Computed values

## Rb2NaIrF6 (Fm-3m)
GGA-PBEsol results
computed E_gap: 2.22 eV

## MoRu5 (P-62m)
optB88-vdW results
average DOS within approximately ±0.2 eV of the Fermi level: 0.824 states/eV per atom

## GaAl3N3As (Cm), at 8 GPa
GGA-PBEsol results
remark: without LO-TO splitting
ω_max(Γ): 673 cm^-1

## Al2NP (R3m)
LDA results
shear modulus (VRH average): 54.66 GPa
E_VRH: 141.8 GPa
C11: 183.7 GPa
C12: 64.53 GPa
C13: 72.96 GPa
C33: 282.6 GPa

## La2AuNi2 (Immm)
HSE06 results
average DOS within approximately ±0.2 eV of the Fermi level: 0.581 states/eV per atom

## Zn3S2Te (P3m1)
r²SCAN results
formation energy per atom: -0.77 eV atom⁻¹

## Y2ZrN3 (I4/mmm)
HSE06 results
formation energy per atom: -1.83 eV atom⁻¹

## Hf6CO2 (P-31m)
GGA-PBEsol results
remark: without LO-TO splitting
ω_max(Γ): 598 cm^-1